HfTaNb2N4 (P2/m); revTPSS (remark: doubtful: it includes the strain energy of another functional's geometry); ΔHf: -1.18 eV atom⁻¹
alpha-pentatantalum trisilicide, (110)-plane biaxial strain: -0.5%; PET-MAD-S 1.6 (machine-learned potential); strain energy: 1.061 meV per atom; direction-averaged in-plane stress σip (positive for tension): -2.100 GPa
Sn2Si4C5Ge (P3m1), (0001)-plane biaxial strain: -1.5%; DFT-PBE; cell volume per atom: 13.8 Å3/atom
SnSiO4 (P21), uniaxial strain ∥ [010]: +4.5%; DFT-PBE; cell parameter a: 5.280 Å; lattice parameter b: 5.075 Å; unit cell dimension c: 7.705 Å; D_calc: 3.391 g/cc; average nearest-neighbor distance: 1.744 Å; minimum first-shell distance around O: 1.630 Å
W2Mo2S5Se3, sheet, +3.6% uniaxial strain in its plane, at right angles to a shortest lattice vector; HSE06@PBE (remark: doubtful); E_vac − E_VBM: 5.44 eV
Mg4As2S (P4/mmm); PET-OMat-S (machine-learned potential); elastic stiffness constant C11: 104.2 GPa; elastic stiffness constant C12: 23.33 GPa; elastic stiffness constant C13: 24.08 GPa; elastic stiffness constant C33: 135.5 GPa; elastic stiffness constant C44: 31.01 GPa
TaW3S4Se4 (P3m1); PBE+D3(BJ); DOS near EF (about ±0.4 eV): 0.183 states/eV per atom
Hf2TiO6 (Immm); DFT-r2SCAN (remark: without LO-TO splitting); highest optical phonon frequency at Γ: 690 cm-1
InF3 (indium trifluoride) (Pm-3m), (110)-plane biaxial strain: -1%; DFT-PBE; lowest optical-branch frequency at the BZ center (negative for an imaginary mode): 88.71 cm-1
HfNi2Si2 (I4/mmm), under biaxial strain of +1.6% in the (001) plane, other dimensions fixed; DFT-PBE; calculated Eg: 0.00 eV
In2SeS (R3m); DFT (LDA) (remark: without LO-TO splitting); highest optical phonon frequency at Γ: 274 cm-1
rock-salt ScN (Fm-3m), +1.5% biaxial strain in the (001) plane; PW91; DOS near EF (about ±0.2 eV): 0.020 states/eV per atom